DFT results

When a neutral vacancy on the S sublattice (site 1 of 10) in V3S5 [#1] (32-atom cell, V-rich) is calculated with PBEsol, the formation enthalpy is 1.04 eV.
We ran PET-OMat-S (machine-learned potential) on Co5NbTi4 [#123] and found that its wavenumber of the lowest-lying optical phonon at the Brillouin zone centre (negative if imaginary) is 62.42 cm⁻¹.
We ran evGW@r²SCAN on a neutral Sb-on-Ga antisite (site 2 of 4) in Ga4AlAsSb4 [Cm] (30-atom cell) and found that its calculated widest gap in the density of states around EF is 0.483 eV.
We ran HISS on a (100)-oriented slab of InP (about 14 Å thick, with Sb for the outermost P) and found that its EA is 3.69 eV.
We ran HSE06 on Sn6MgBa2 [#164] (remark: doubtful: it includes the strain energy of another functional's geometry) and found that its E_f is -0.45 eV/atom.
We ran HSE06 on Bi on the Sn site in SnAu2Cs2S4 [#15] (1 in 4) and found that its calculated widest gap in the density of states around EF is 1.448 eV, its calculated highest occupied to lowest unoccupied eigenvalue gap is 0.768 eV, its total spin magnetic moment of the cell is 1 μ_B and its maximum local spin moment is 0.165 μ_B.
When NiGdP [#194] is calculated with r²SCAN, the density of states N(E) averaged over approximately EF ± 0.4 eV is 0.399 states/eV per atom, the spin polarization around the Fermi energy is 28.91 % and the maximum local spin moment is 7.178 μ_B.
When Bi on the Hg site in Hg3CdSe3Te [#160] (1 in 12) is calculated with HSE06, the calculated widest gap in the density of states around EF is 0.665 eV and the calculated highest occupied to lowest unoccupied eigenvalue gap is 0.000 eV.